Within HSE06, interstitial H near the orthorhombic HfO₂(100)/amorphous Al₂O₃ interface (distance to interface 1 = 3.6 Å, in a-Al₂O₃, CN(O) = 1 at q = +1, CN(Al) = 2 at q = -1) (remark: one site in one model; a metastable level; includes a wider rearrangement of the stack; this method missed its lab check) is found to have a transition level above valence band of orthorhombic HfO2 (+1/0) of 5.65 eV, a transition level below conduction band of orthorhombic HfO2 (+1/0) of 0.38 eV, a transition level above valence band of amorphous Al2O3 (+1/0) of 5.21 eV and a transition level below conduction band of amorphous Al2O3 (+1/0) of 0.22 eV. Within HSE06, an O vacancy near the interface of orthorhombic HfO2(100) on amorphous SiO2 (0.3 Å into the orthorhombic HfO2 from interface 2, at a site bonded to 2 Hf + 1 Si) (remark: one site in one model; the defect moves or rebonds away from this site; not converged with the cell's size; this method missed its lab check) is found to have a transition level above valence band of orthorhombic HfO2 (+2/0) of 3.83 eV, a transition level below conduction band of orthorhombic HfO2 (+2/0) of 2.20 eV, a transition level above valence band of amorphous SiO2 (+2/0) of 4.25 eV and a transition level below conduction band of amorphous SiO2 (+2/0) of 3.22 eV.